Calculated properties

Calculations on titanium vanadium carbide (Ti2VC3) in P4/mmm with HISS yield a theoretical bandgap energy of 0.00 eV. Calculations on MgSiAsP in I212121 with DD-RSH-CAM yield a theoretical bandgap energy of 2.01 eV.